Computed values

When LaPo in Fm-3m is calculated with r2SCAN, the bulk modulus is 51 GPa. We ran rMS-RPBEl on AuMg₃Pt₂ in P4/mmm, No. 123 and found that its density of states within about 0.4 eV of the Fermi level is 0.252 states/eV per atom. We ran HSE06 on Li₄O₅Se in C2/c, No. 15 and found that its calculated band gap is 4.9 eV. We ran MS-PBEl on substitutional Se on the Te site in As₂Sc₃Te in P6₃/mmc, No. 194 (1-in-8 replacement) (remark: doubtful: it includes the strain energy of another functional's geometry) and found that its substitution energy is -0.6 eV. When substitutional Se on the Te site (next to 4 Hg) in ordered Mg₀.₂Cd₀.₄Hg₀.₄Te in F222, No. 22 (1-in-15 replacement) is calculated with r2SCAN, the lattice constant a is 6.526 Å, the lattice constant b is 6.527 Å, the lattice constant c is 32.52 Å, the mean distance from the doped site to its 4 nearest neighbours is 2.710 Å and the change in volume per atom is -1.183 %. When a neutral S vacancy (site 3 of 7) in Mg₂S₇Zn₅ in R3m, No. 160 (pure-element reservoirs, 42-atom supercell) is calculated with r2SCAN+D4 (remark: doubtful: it includes the strain energy of another functional's geometry), the formation energy is 4.6 eV. When a slab model of the (010) surface of CdGeN₂ (around 14 Å in thickness, indices relative to the ordered structure's axes, outermost Cd exchanged for Mg) is calculated with r2SCAN, the calculated band gap is 1.5 eV. When a neutral N vacancy (next to 2 Al and 2 Sc) in ordered Sc₀.₆₂₅Al₀.₃₇₅N in P-4, No. 81 (supercell of 32 atoms) is calculated with r2SCAN, the mean outward shift of the defect site's first shell of neighbours is 0.018 Å and the largest shift of a host atom is 0.138 Å.